Simulation summary

r2SCAN+rVV10 run on AlN with 16.7% cation-site Lu doping in the layered-hexagonal (h-BN-type) phase, layers held planar, clamped to the wurtzite phase's (0001) plane at 0% biaxial strain, one quasi-random Al40Lu8N48 cell finished: volume per cation site = 20.32 Å³, c/a ratio = 1.423, mean in-plane stress (positive if tensile) = -28.2 GPa
r2SCAN+rVV10 run on HfO2 in the tetragonal P42/nmc phase with 6.25% titanium substitution on the cation sublattice, clamped to the polar phase's (111) plane at +2% biaxial strain, in its own lowest orientation, one quasi-random Hf30Ti2O64 cell (remark: the tetragonal cell is distorted, and is tetragonal only on average) finished: volume per cation site = 33.22 Å³, mean in-plane stress (positive if tensile) = 1.6 GPa
r2SCAN+rVV10 run on Al- and F-doped o-HfO2 (Pca2₁), Al on 3.12% of cation sites and F on 1.56% of anion sites, stress-free, one quasi-random Hf31AlO63F cell, uniform polarization reversal through the tetragonal structure (remark: the tetragonal structure is distorted) finished: volume per cation site (at the transition state) = 33.28 Å³, theoretical band gap (at the transition state) = 5.11 eV
r2SCAN+rVV10 run on Ba-doped polar orthorhombic ZrO2 (Pca2₁) with Ba on 9.38% of cation sites and charge-compensating vacancies on 4.69% of O sites, stress-free, one quasi-random Zr29Ba3O61 cell, lowest unconstrained path found for polarization reversal in 32 formula units (remark: the polar phase is strongly distorted; the saddle is unconfirmed) finished: volume per cation site (at the transition state) = 34.91 Å³, theoretical band gap (at the transition state) = 3.99 eV
r2SCAN+rVV10 run on AlN (wurtzite), Gd content 33.3% of cation sites, (0001) film at -3% biaxial strain, one quasi-random Al32Gd16N48 cell, lowest unconstrained path found for polarization reversal in 48 formula units (remark: 4f levels left out) finished: volume per cation site (at the transition state) = 25.17 Å³, c/a ratio (at the transition state) = 1.694, theoretical band gap (at the transition state) = 2.97 eV
r2SCAN+rVV10 run on GaN (wurtzite), Lu content 16.7% of cation sites, (0001) film at +3% biaxial strain, one quasi-random Ga40Lu8N48 cell, lowest unconstrained path found for polarization reversal in 48 formula units finished: volume per cation site (at the transition state) = 25.22 Å³, c/a ratio (at the transition state) = 1.531, theoretical band gap (at the transition state) = 1.80 eV
r2SCAN+rVV10 run on polar orthorhombic (Pca21) ZrO2 with Ca on 3.12% of the cation sites and compensating vacancies on 1.56% of the O sites, (001) film at -3% biaxial strain, one quasi-random Zr31CaO63 cell, uniform polarization reversal with the polar and spacer layers swapping roles finished: volume per cation site (at the transition state) = 32.72 Å³, theoretical band gap (at the transition state) = 4.08 eV
r2SCAN+rVV10 run on Ca+V co-substituted rocksalt AlN (cation-site fractions: 8.33% Ca, 4.17% V), stress-free, one quasi-random Al42Ca4V2N48 cell finished: volume per cation site = 17.52 Å³
r2SCAN+rVV10 run on wz-AlN:Mg,Zr with 16.7% Mg and 16.7% Zr as percentages of all cation sites, (0001) film at +2% biaxial strain, one quasi-random Al32Mg8Zr8N48 cell finished: volume per cation site = 23.33 Å³, c/a ratio = 1.489, mean internal parameter u = 0.4012, mean in-plane stress (positive if tensile) = 5.8 GPa
r2SCAN+rVV10 run on wz-GaN:Mg,Nb with 16.7% Mg and 8.33% Nb as percentages of all cation sites, stress-free, one quasi-random Ga36Mg8Nb4N48 cell finished: volume per cation site = 23.54 Å³, c/a ratio = 1.610, mean internal parameter u = 0.3791
r2SCAN+rVV10 run on Mg-doped polar orthorhombic HfO2 (Pca2₁) with Mg on 3.12% of cation sites and charge-compensating vacancies on 1.56% of O sites, clamped to the polar phase's (111) plane at -3% biaxial strain, in its own lowest orientation, one quasi-random Hf31MgO63 cell finished: volume per cation site = 32.01 Å³, mean in-plane stress (positive if tensile) = -13.0 GPa
r2SCAN+rVV10 run on Al0.75Sc0.25N (wurtzite), In content 4.17% of cation sites, stress-free, one quasi-random Al34Sc12In2N48 cell, lowest unconstrained path found for polarization reversal in 48 formula units finished: volume per cation site (at the transition state) = 23.15 Å³, c/a ratio (at the transition state) = 1.555, theoretical band gap (at the transition state) = 3.18 eV
r2SCAN+rVV10 run on wz-AlN:Mg,V with 16.7% Mg and 8.33% V as percentages of all cation sites, stress-free, one quasi-random Al36Mg8V4N48 cell finished: volume per cation site = 21.56 Å³, c/a ratio = 1.587, mean internal parameter u = 0.3833
r2SCAN+rVV10 run on monoclinic polymorph of ZrO2 (space group P21/c), clamped to the polar phase's (111) plane at +2% biaxial strain, in its own lowest orientation finished: volume per cation site = 33.93 Å³, mean in-plane stress (positive if tensile) = -1.8 GPa
r2SCAN+rVV10 run on polar orthorhombic (Pca21) ZrO2 with La on 12.5% of the cation sites and compensating vacancies on 3.12% of the O sites, (111) film at 0% biaxial strain, one quasi-random Zr28La4O62 cell (remark: the polar phase is strongly distorted) finished: volume per cation site = 35.25 Å³, mean polar displacement of the anions from their fluorite sites = 0.178 Å, mean in-plane stress (positive if tensile) = 0.4 GPa
r2SCAN+rVV10 run on layered hexagonal (held flat) Al0.75Sc0.25N with Zn on 8.33% of the cation sites and Si on 8.33% of the cation sites, stress-free, one quasi-random Al28Sc12Si4Zn4N48 cell finished: volume per cation site = 21.27 Å³, c/a ratio = 1.262
r2SCAN+rVV10 run on Ni-doped polar orthorhombic ZrO2 (Pca2₁) with Ni on 9.38% of cation sites and charge-compensating vacancies on 4.69% of O sites, stress-free, one quasi-random Zr29Ni3O61 cell, uniform polarization reversal with oxygen crossing the cation planes, through Pbcm finished: volume per cation site (at the transition state) = 32.96 Å³, theoretical band gap (at the transition state) = 2.32 eV
r2SCAN+rVV10 run on layered hexagonal (held flat) Zn0.67Mg0.33O with Ge on 2.08% of the cation sites and compensating vacancies on 2.08% of the cation sites, stress-free, one quasi-random Zn30Mg16GeO48 cell finished: volume per cation site = 22.15 Å³, c/a ratio = 1.259
r2SCAN+rVV10 run on polar orthorhombic (Pca21) HfO2 with Si on 6.25% of the cation sites, clamped to the polar phase's (001) plane at +1% biaxial strain, in its own lowest orientation, one quasi-random Hf30Si2O64 cell finished: volume per cation site = 33.27 Å³, mean in-plane stress (positive if tensile) = 2.1 GPa
r2SCAN+rVV10 run on Al0.83Sc0.17N (wurtzite), Gd content 8.33% of cation sites, stress-free, one quasi-random Al36Sc8Gd4N48 cell, uniform polarization reversal through the layered hexagonal structure (remark: 4f levels left out) finished: volume per cation site (at the transition state) = 21.98 Å³, c/a ratio (at the transition state) = 1.270, theoretical band gap (at the transition state) = 2.04 eV
r2SCAN+rVV10 run on Y,Sc-codoped polar orthorhombic (Pca2_1) ZrO2 with Y on 3.12% and Sc on 3.12% of the cation sites and compensating vacancies on 1.56% of the O sites, stress-free, one quasi-random Zr30YScO63 cell, lowest unconstrained path found for polarization reversal in 32 formula units finished: volume per cation site (at the transition state) = 34.05 Å³, theoretical band gap (at the transition state) = 4.12 eV
r2SCAN+rVV10 run on AlN (wurtzite), La content 16.7% of cation sites, (0001) film at 0% biaxial strain, one quasi-random Al40La8N48 cell, lowest unconstrained path found for polarization reversal in 48 formula units finished: volume per cation site (at the transition state) = 24.03 Å³, c/a ratio (at the transition state) = 1.624, theoretical band gap (at the transition state) = 2.64 eV
r2SCAN+rVV10 run on P21/c monoclinic phase of HfO2 with La dopants on 6.25% of cation sites and Nb co-dopants on 6.25%, clamped to the polar phase's (001) plane at +2% biaxial strain, in its own lowest orientation, one quasi-random Hf28La2Nb2O64 cell finished: volume per cation site = 35.14 Å³, mean in-plane stress (positive if tensile) = 0.0 GPa
r2SCAN+rVV10 run on wurtzite AlN doped with Zr (6.25% of cation sites), charge-compensated by cation vacancies (2.08% of cation sites), (0001) film at -1% biaxial strain, one quasi-random Al44Zr3N48 cell finished: volume per cation site = 21.00 Å³, c/a ratio = 1.601, mean internal parameter u = 0.3843, mean in-plane stress (positive if tensile) = -4.5 GPa